Computed values

1. tetragonal SrCuTeF in P4/nmm, no. 129: an independent-particle absorption spectrum (r²SCAN+rVV10, shifted to HSE06's gap) birefringence Δn at 589 nm 0.207, n at 589 nm 2.64, calculated energy of the absorption threshold above the fundamental gap 0.48 eV
2. ZrMoTc2 in P4/mmm: r2SCAN meta-GGA volumetric mass density 9.77 g/cm3, decomposition energy ΔE_d (compound minus competing phases) 18 meV per atom, DOS at E_F 0.34 per eV per atom
3. FeOCl-type ZrNBr: the Wannier-Mott model (on r²SCAN's masses and permittivity) Wannier-Mott exciton binding energy 0.173 eV, Wannier-Mott exciton radius 8.0 Å
4. trigonal LiNbO3: a calculation of effective masses (r²SCAN on PBE0's structure, without spin-orbit coupling) minimum eigenvalue of the hole effective-mass tensor 3.29 m0, maximum eigenvalue of the hole effective-mass tensor 5.29 m0, DOS effective mass m_d* for holes 8.83 m0, VB1–VB2 splitting at the VBM 0.00 eV, minimum energy spacing between the highest and second-highest valence bands near the band edge 0.00 eV
5. Cd6Ti6O17(TeO3) in P1: HSE06 hybrid DFT calculated minimum direct energy gap 3.91 eV, bandgap calculated with spin–orbit coupling (SOC) 3.75 eV
6. PdZrSe2 in P3m1: r²SCAN, of the electrons alone, at long wavelengths real part of the refractive index 4.506, double refraction 1.154
7. hexagonal CaAl2O4: r2SCAN meta-GGA net magnetization 0.00 μB/atom
8. tetragonal Cs2MnSnCl6 in P4/mmm, no. 123: HSE06 hybrid DFT calculated minimum direct energy gap 1.96 eV, bandgap calculated with spin–orbit coupling (SOC) 1.76 eV
9. NdRe2Si2 in Imma: PBEsol, Reuss's bound at 300 K PBEsol-calculated K_Reuss at 300 K 148 GPa
10. trigonal Li3Cu2Be in P-3m1, no. 164: r2SCAN meta-GGA atomic volume 12.2 Å³/atom
11. rhombohedral LiSbS2 in R-3m, no. 166: HSE06 hybrid DFT calculated energy band gap 1.48 eV
12. trigonal Mg3P2 in P-3m1, no. 164: HSE06 hybrid DFT calculated minimum direct energy gap 2.62 eV [experimental value: Mg3P2 (Ia-3): band gap = 1.6 eV (approximate value)]
13. rhombohedral Sc3CuN in R-3c, no. 167: the learned potential PET-MAD, at its own relaxed structure and not DFT's equilibrium volume V_0 from a machine-learned potential 16.25 Å³/atom, formation energy predicted by a machine-learning potential -1.021 eV atom⁻¹, ΔE above competing phases (ML potential) -15 meV per atom
14. LiAcPo2 in R-3m: r²SCAN+rVV10 atomic volume 35.8 Å³/atom
15. cubic BaNdBi6 in Fm-3m, no. 225: r²SCAN+rVV10 atomic volume 31.7 Å³/atom
16. tetragonal ThSbTe in P4/nmm, no. 129: r2SCAN meta-GGA lowest principal resistivity ρ_min at 300 K (phonon scattering only) 20.80 μΩ-cm